Compound  Symmetry  Functional  Result
Zr3NiO  Cmcm  DFT (r2SCAN)  principal component of the electric field gradient at the nickel site -5.29 ×10²¹ V/m²; EFG asymmetry parameter η at the Ni site 0.77; magnitude of e²qQ/h at the Ni site 20.7 MHz; highest NQR transition frequency for Ni 11.3 MHz; principal component of the electric field gradient at the oxygen site -1.05 ×10²¹ V/m²; EFG asymmetry parameter η at the O site 0.27
Pt2CaGe2  #12  DFT (r2SCAN)  CIE 1976 lightness 74; color coordinate a* -3; CIELAB b* 8; CIE 1976 a,b chroma 9
hcp Ho  P63/mmc  DFT (r2SCAN)  average volume of holmium atoms by Bader partitioning 31.6 Å^3
Tl2NaK3Cl6  #12  r2SCAN+rVV10  shortest Na–Cl distance 2.93 Å; shortest K–Cl distance 3.04 Å; shortest Tl–Cl distance 3.14 Å
Tl2AgCuI4  I-42m  r2SCAN+rVV10  electron effective mass m* 0.47 mₑ
ZrSiS  P4/nmm  DFT (r2SCAN)  imaginary part of the interband dielectric function at 0.5 eV 38; imaginary part of the interband dielectric function at 0.75 eV 8.5; imaginary part of the interband dielectric function at 1 eV 6.4; imaginary part of the interband dielectric function at 1.25 eV 8.1; imaginary part of the interband dielectric function at 1.5 eV 14; imaginary part of the interband dielectric function at 2 eV 14
NpTl2RbF8  #119  DFT (r2SCAN)  N_V (300 K) 2.4e+20 cm⁻³; E(VB) − E(VB−1) in the spin channel of the valence-band maximum 0.14 eV; absolute VBM↑–VBM↓ separation 0.66 eV
La2MgNiO6  R-3  r2SCAN+U  number of electrons in occupied 5d states per La atom 1.1; occupied La 5d band centre relative to the VBM -2.33 eV; number of electrons in occupied 4f states per La atom 0.2; occupied La 4f band centre relative to the VBM -1.47 eV; number of electrons in occupied 3d states per Ni atom 7.9; occupied Ni 3d band centre relative to the VBM -3.72 eV